Task: estimate the DFT (r2SCAN) result for AsGa$_{2}$In$_{2}$Sb$_{3}$ (P$\bar{4}$m2) (at the lattice parameters of In$_{2}$Al$_{2}$AsSb$_{3}$) (remark: without LO-TO splitting).
Answer: top optical phonon 217 cm-1

Task: estimate the DFT (r2SCAN) result for HLaO (R$\bar{3}$m) (remark: without LO-TO splitting).
Answer: top optical phonon 923 cm-1

Task: estimate the CAM-B3LYP result for Li$_{5}$O$_{5}$V (C2/m) (remark: without LO-TO splitting).
Answer: top optical phonon 750 cm-1

Task: estimate the DFT (r2SCAN) result for NbMoSi2C4 (P3m1) (at 4 GPa) (remark: without LO-TO splitting).
Answer: top optical phonon 773 cm-1

Task: estimate the r2SCAN+D3(BJ) result for Hf$_{3}$O$_{8}$Ti (C2/m) (-2.4% biaxial strain parallel to (001)) (remark: without LO-TO splitting).
Answer: top optical phonon 826 cm-1

Task: estimate the DFT (r2SCAN) result for P$_{2}$SeY$_{3}$ (Immm) (remark: without LO-TO splitting).
Answer: top optical phonon 305 cm-1

Task: estimate the DFT (PBEsol) result for sodium tetrahydridogallate (Cmcm) (remark: without LO-TO splitting).
Answer: top optical phonon 1849 cm-1

Task: estimate the r2SCAN+D3(BJ)-ATM result for F$_{6}$KRhSr (P312) (+1.5% biaxial strain parallel to (11$\bar{2}$0)) (remark: without LO-TO splitting).
Answer: top optical phonon 528 cm-1